Simulation summary

amorphous 2:1:3 indium-gallium-zinc oxide, In atom (bonded to 5 O; to 6 O without the defect; 2.30 Å from the defect) at an O vacancy (charge 0; the missing O was bonded to 2 In and 2 Zn; nearest metals In at 1.6 Å, Zn at 1.8 Å, In at 2.3 Å, Zn at 2.5 Å and Zn at 3.4 Å) by r2SCAN (remark: not checked against measurements; a learned potential made the glass; with the core hole its sign may differ) → In 1s XPS binding energy shift (initial-state approximation) referenced to the mean of all In sites in the defect-free film 0.37 eV, initial-state In 1s core-level binding energy shift relative to the same atom in the defect-free structure 0.40 eV
monoclinic zirconium dioxide, Al replacing Zr complexed with N replacing O (Al(Zr)–N(O)), charge -1, spin 1/2, on the O site with 3 Zr at a mean 2.09 Å, about C1 symmetry, nucleus: Al with 5 O at 1.86 to 2.10 Å and 1 N at 2.00 Å, part of the defect, 2.0 Å from the atom with the most spin by HSE06 (remark: this charge is never the stable one; the isotropic part lacks core polarization) → isotropic component of the aluminum-27 hyperfine interaction -33.2 MHz, ²⁷Al anisotropic hyperfine constant b (A∥ = a + 2b) 0.61 MHz
low-density a-InGaZnO4 (ρ = 5.24 g/cm³), Ga atom (neighbours O at 1.80, 1.80, 1.81 and 1.97 Å; nearest metal In at 3.00 Å; 2.84 Å from the defect) at an O vacancy (charge +2; the missing O was bonded to 1 In and 2 Ga; nearest metals Ga at 2.0 Å, In at 2.6 Å, Zn at 2.8 Å, Ga at 2.8 Å and Ga at 3.2 Å) by HSE06 ΔSCF on r2SCAN geometries (remark: not checked against measurements; a learned potential made the glass; includes a lasting rearrangement of the glass; without the cell's charged background, about 0.2 eV higher per unit of positive charge) → Ga 2p core-level shift (CLS) from the mean Ga binding energy in the pristine film -0.39 eV
low-cristobalite SiO2 (101) facet terminated by single silanols at 4.9/nm², N atom (in C4H13N2O3Si; bonded to 2 C and Si; accepting an H bond from O) of the adsorbed product of the step O-SiH(NMe2)2* + O3 → O-Si(NMe2)2(OOOH)* (earlier: SiH(NMe2)3 binds at O-H and loses NMe2 as HNMe2), coverage 0.61 × 10¹⁴ cm⁻² by HSE06 ΔSCF on r2SCAN+rVV10 geometries (remark: its lab check passed, but had no case like this; the product may have lower forms) → binding energy Eb of the nitrogen 1s level with respect to the vacuum level of the surface without adsorbates (calibrated to one measured line) 404.67 eV
amorphous 1:2:1 indium-gallium-zinc oxide, In atom (bonded to 5 O; 3.29 Å from the defect) at an O vacancy holding two H (charge 0; as two H on metals; the missing O was bonded to 2 In, 1 Ga and 1 Zn; nearest metals Zn at 2.1 Å, In at 2.2 Å, Ga at 2.3 Å, In at 2.4 Å and In at 3.3 Å) by LAK on r2SCAN geometries (remark: such values missed their lab check, which had only other elements; a learned potential made the glass) → ¹¹⁵In quadrupolar coupling constant C_Q 82 MHz
cubic trimolybdenum silicide [Pm-3n], Fe dissolved, rich limits from the elemental reference phases or the onset of spontaneous vacancy formation, neglecting secondary compound phases by PBEsol on r2SCAN geometries (remark: the same calculation in r2SCAN missed its lab check; this route is in doubt) → activation energy for Mo-vacancy-mediated diffusion at equilibrium under Mo-rich conditions, referenced to the most stable site 5.05 eV, equilibrium Ea for Mo-vacancy-assisted diffusion from the ground-state site, Si-rich 3.96 eV
P substituting for Ni at the metastable form of the coincidence interface of Si-terminated NiSi2(111) with N-terminated TiN(111), solute at its lowest-energy site, one per 0.88 nm², with TiN strained -2.8% and -2.8% to fit a 7:12 surface-cell match at 10.9° rotation by r2SCAN (remark: an idealized interface, with no sites tried inside the TiN; the clean interface may be only metastable) → minimum P-Ni distance from the solute 2.19 Å, minimum P-Si distance from the solute 2.27 Å, minimum P-N distance from the solute 2.54 Å, q_Bader of the P solute -1.11 e, atomic volume of the P solute (Voronoi) 14.0 Å^3
C on O's site with added H near the interface of amorphous Al2O3 on amorphous In3GaZn2O8, 5.3 Å into the amorphous In3GaZn2O8 from interface 1 by HSE06 (remark: one site in one model; its depth differs with its charge) → net spin moment of the cell at charge +4 1 Bohr magnetons, Hirshfeld spin moment of the C atom carrying the most spin, charge state +4 0.30 Bohr magnetons
interfacial diffusion of Ti at the Cu(111)/β-Si3N4(0001) coincidence interface, 9:1 surface unit cells, twist angle 0°, in-plane strain in Si3N4 of -0.3% and -0.3% by r2SCAN (remark: this method missed its lab check; an idealized interface) → activation energy Q for diffusion parallel to [-101], incl. any defect formation 1.46 eV, activation energy Q for diffusion parallel to [1-21], incl. any defect formation 1.46 eV
hexagonal rhenium [P63/mmc], freestanding 0.48 nm thick membrane with (10-10) surface orientation, made, conduction along [1-210] at 300 K, 4 layers of atoms, each face ending in Re and cut 0.80 Å above the layer beneath by r2SCAN (remark: not checked against measurements) → Sharvin conductance per width GSh/W at a Fermi-level offset of -0.2 eV 9.12 G₀/nm, Sharvin conductance per width GSh/W at a Fermi-level offset of -0.1 eV 9.30 G₀/nm, Sharvin conductance per width GSh/W at a Fermi-level offset of +0.1 eV 8.86 G₀/nm, Sharvin conductance per width GSh/W at a Fermi-level offset of +0.2 eV 8.63 G₀/nm
amorphous Al2O3 with 7.2 OH per nm², C atom (in a molecule with no bond to the surface; bonded to 3 H and C; one of 3 alike) of intact adsorbed (2,4-dimethylpentadienyl)(ethylcyclopentadienyl)ruthenium, coverage 0.90 per nm² by HSE06 ΔSCF on r2SCAN+rVV10 geometries (remark: not checked against measurements; one small patch, and a learned potential made the glass; the surface is metastable, as it has a lower form) → core-level C 1s binding-energy shift (relative to C bonded to 3 H and C in gaseous Ru(EtCp)(dmpd), C-C 1.50 Å) -0.48 eV
Ta adatom on free-standing 1L 1H-MoSe2 with a V_Mo + 3V_Se defect complex of adjacent sites, cut from the upper face, deposited from above, final relaxed position, 77 atoms in the periodic sheet by r2SCAN+rVV10 → E_HOMO vs. vacuum level on the side with the atom -5.30 eV, E_LUMO − E_vac (atom side) -4.89 eV